DFT results

crystal & space group & system & functional & remark & result \\
\hline
Ag₆InSn & P4/mmm & - & MS2 & doubtful: the k-mesh, or the interpolation on it, may be too coarse & N(E) within ~0.4 eV of E_F 0.254 states/eV per atom \\
Cd2SiO4 & Fd-3m & - & BLYP & - & formation energy -1.73 eV per atom \\
Ga₆PAs₅ & Cm & - & HSE06@PBE & - & calculated minimum direct band gap 1.130 eV \\
Zn₃SO₂ & Cmc2₁ & (110) facet, 10.4 Å thick layer & PBE0@PBE & - & calculated electronic band gap 3.80 eV \\